Calculated properties

LAK with a full core hole on r2SCAN geometries run on amorphous InGaZnO_x (In/Ga/Zn molar ratio 5/1/3), O atom (neighbours Ga at 1.81 Å (which has 4 O), In at 2.10 Å (6 O), In at 2.27 Å (5 O); 3.37 Å from the defect) at an O vacancy (charge 0; the missing O was bonded to 4 In; nearest metals In at 1.8 Å, In at 1.9 Å, In at 1.9 Å, In at 3.6 Å and In at 3.7 Å), 1 eV broadening, energy scale calibrated to ZnO's measured peak (remark: not checked against measurements; a learned potential made the glass) finished: cross section at the 1st of 2 maxima in the O K-edge NEXAFS spectrum = 0.89 Mb, cross section at the 2nd of 2 maxima in the O K-edge NEXAFS = 0.79 Mb
optB88-vdW//rev-vdW-DF2 run on breakup of surface-bound HCO into an adsorbed CH fragment and one oxygen adatom on the scandium/silicon-terminated (010) face of ScSi (c the shortest axis, b the longest) (remark: the same calculation in rev-vdW-DF2 missed its lab check) finished: activation barrier relative to the adsorbed reactant = 0.68 eV